Calculations on the (011) surface of V4O7 in P-1 with DFT-r2SCAN yield a work function of 4.32 eV.